First-principles data

CaAs2O6 [P-31m]; r2SCAN; r2SCAN-calculated ε_inf: 3.35
InO [I4/mmm]; r2SCAN; r2SCAN-calculated ε_inf: 5.24